Task: estimate the HSE06 result for lithium uranium selenide (LiUSe₂) (space group R3̄m).
Answer: total magnetic moment per atom 0.8 μB per atom

Task: estimate the r2SCAN+U result for cesium manganese iodide (Cs₃MnI₅) (space group I4/mcm) (remark: the magnetic order is undecided).
Answer: total magnetic moment per atom 0.6 μB per atom

Q: What does GGA-PBE give for Na2Mg(CO3)2 (space group R-3)?
A: The total magnetic moment per atom is 0.0 μB per atom.

Q: What does r2SCAN+U+rVV10 give for LiCd13Ti6Cl38 (space group P1) (remark: the magnetic order is undecided)?
A: The total magnetic moment per atom is 0.0 μB per atom.

Task: estimate the GGA-PBE result for V3N2 (space group I4/mmm).
Answer: total magnetic moment per atom 0.0 μB per atom

Task: estimate the r²SCAN result for NbPN3 (space group C2/c).
Answer: total magnetic moment per atom 0.0 μB per atom

Q: What does r2SCAN+rVV10 give for cesium potassium zinc selenide (Cs₃KZnSe₃) (space group P31c)?
A: The total magnetic moment per atom is 0.0 μB per atom.

Task: estimate the r²SCAN result for BaThF6 (space group Cm).
Answer: total magnetic moment per atom 0.0 μB per atom

Q: What does HSE06 give for tin selenide (SnSe) (space group Pm3̄m)?
A: The total magnetic moment per atom is 0.0 μB per atom.

Q: What does r²SCAN give for LiLa3O (space group Pm-3m)?
A: The total magnetic moment per atom is 0.0 μB per atom.

Q: What does r2SCAN+rVV10 give for cesium tin selenide (Cs₂SnSe₃) (space group C2/m)?
A: The total magnetic moment per atom is 0.0 μB per atom.

Q: What does r²SCAN give for thulium copper tungsten oxide (TmCuW₂O₈) (space group P1̄) (remark: 4f moments left out)?
A: The total magnetic moment per atom is 0.0 μB per atom.

Task: estimate the r²SCAN result for lithium manganese fluoride (LiMn₂F₆) (space group C2/c).
Answer: total magnetic moment per atom 0.0 μB per atom

Task: estimate the r²SCAN result for LiZrRhSn intermetallic (space group F4̄3m).
Answer: total magnetic moment per atom 0.0 μB per atom

Task: estimate the r2SCAN+rVV10 result for manganese bromide (Mn₃Br₈) (space group C2/m) (remark: the magnetic order is undecided).
Answer: total magnetic moment per atom 0.0 μB per atom

Q: What does r2SCANh give for sodium silver gallium oxide (NaAgGa₂O₄) (space group I4̄)?
A: The total magnetic moment per atom is 0.0 μB per atom.

Q: What does r2SCAN+rVV10 give for Pb₂GeCl₆ (space group P31m)?
A: The total magnetic moment per atom is 0.0 μB per atom.

Task: estimate the r²SCAN result for Ba₂Mg₄Cd₁₃ intermetallic (space group R3m).
Answer: total magnetic moment per atom 0.0 μB per atom

Q: What does r2SCAN+U give for Cr3V2O10 (space group P21)?
A: The total magnetic moment per atom is 0.5 μB per atom.

Task: estimate the r²SCAN result for sodium nickel iron oxide (Na₂NiFeO₄) (space group P1̄) (remark: the magnetic order is undecided).
Answer: total magnetic moment per atom 0.1 μB per atom

Q: What does r²SCAN give for GdMg₄Cu₂Cd intermetallic (space group Immm)?
A: The total magnetic moment per atom is 0.0 μB per atom.

Task: estimate the r²SCAN result for lead mercury fluoride (PbHgF₄) (space group I4/mcm).
Answer: total magnetic moment per atom 0.0 μB per atom

Q: What does r²SCAN give for ScZrGe (space group P4/nmm)?
A: The total magnetic moment per atom is 0.0 μB per atom.

Task: estimate the GGA-PBE result for lead oxide (PbO₂) (space group Pnma).
Answer: total magnetic moment per atom 0.0 μB per atom